With r2SCAN with a full core hole, we obtain for an O atom (neighbours Ga at 1.86 Å (which has 4 O), Zn at 1.99 Å (4 O), Zn at 2.00 Å (5 O), In at 2.42 Å (6 O); 2.08 Å from the defect) at an O vacancy (charge +2; the missing O was bonded to 2 In and 2 Zn; nearest metals Zn at 2.3 Å, In at 2.4 Å, Zn at 2.5 Å, In at 2.6 Å and Zn at 3.0 Å) in amorphous In-Ga-Zn oxide (In:Ga:Zn = 5:1:6) (1 eV broadening, energy scale calibrated to ZnO's measured peak) (remark: such values missed their lab check; a learned potential made the glass) a X-ray absorption onset E_onset at the O K edge (0.25 Mb criterion) of 532.19 eV, an absorption-weighted mean photon energy ⟨E⟩ at the O K edge from 528 to 548 eV of 538.88 eV, an O K-edge NEXAFS peak position (1st of 4) of 534.7 eV, an E_peak (O K-edge XAS, 2nd of 4 peaks) of 537.7 eV, an O K-edge photoabsorption peak location (no. 3 of 4) of 539.7 eV and an O K-edge XAS peak position (4th of 4 peaks) of 543.9 eV.

Calculations on SiHCl2 adsorbed on Co/Si-terminated CoSi(100) with optB88-vdW//rev-vdW-DF2 (remark: the same calculation in rev-vdW-DF2 missed its lab check) yield a reaction energy to form it from the gases HCl, SiH4 and H2 of -2.99 eV.

Calculations on CH3OH(ads) → CH2OH(ads) + H(ads) on Si-terminated tetragonal WSi2(112) with r2SCAN+rVV10//rev-vdW-DF2 (remark: not checked against measurements) yield a reaction energy E_rxn, non-interacting separate adsorbates of -0.48 eV.

Calculations on HfCl4 on the fluorinated (111) surface of bixbyite Y2O3 carrying 3.1 bridging F atoms per nm² (non-dissociative adsorption, θ = 0.52 nm⁻²) with RPBE-D3//r2SCAN+rVV10 (remark: not checked against measurements; partly dissociated, with a bond stretched by over 18%) yield an adsorption energy, negative when adsorption is favourable of -2.17 eV.

Calculations on aluminum-site antimony in wurtzite AlN (charge state 0, defect concentration 1×10²⁰ cm⁻³, orientational average) with HSE06 (partly with r2SCAN force constants) + T-matrix and Boltzmann transport (remark: the same calculation in r2SCAN missed its lab check) yield a lattice contribution to the thermal conductivity at 200 K of 128 W/mK, a lattice contribution to the thermal conductivity at 400 K of 85.3 W/mK and a lattice contribution to the thermal conductivity at 600 K of 64.8 W/mK.

With r2SCAN with semicore states, we obtain for an O atom (bonded to 1 In and 2 Ga at 1.84 to 2.06 Å) in amorphous InGaZnO4 quenched at 270 K/ps (non-defective cell, melt-quench realization 2) (remark: such values missed their lab check; a learned potential made the glass) a NQCC C_Q for ¹⁷O of 5.60 MHz.

Calculations on thermal ALD of CoAl on Al/Co-terminated CoAl(110) from CoCp(CO)2, then Al(N(CH3)2)3, then H2 (doses: 10 Pa for 2 s then 100 Pa for 10 s then 100 Pa for 10 s, with 5 s purges) with a mean-field microkinetic model on rev-vdW-DF2 (worse than guessing on published processes) (remark: this model missed its lab check; the model has no sink for the precursor's carbon, so any that stays limits growth; self-limited growth, with solid C favoured) yield a net growth per cycle (GPC) of Al at 400 °C of 2.3 atoms/nm² and a net growth per cycle (GPC) of Co at 400 °C of 1.8 atoms/nm².

Calculations on the reactant complex (RC) for TaCl5 + (CH3)2NNH2 → Ta(CH3N(CH3)NH)Cl4 + HCl (protolysis, gas phase) (calculated as a singlet) with r2SCAN-D4//ωB97X-D3(BJ) (remark: not checked against measurements) yield a ΔH_298 with respect to the isolated reactants of -108.8 kJ mol⁻¹.